First-principles data

Experimentally, unstrained BN (hexagonal, P63/mmc) has a band gap of 5.9 eV (direct). Calculations on h-BN (P63/mmc) (+3% biaxial strain in the (0001) plane, other dimensions held) with HSE06@PBE yield a calculated energy band gap of 4.52 eV.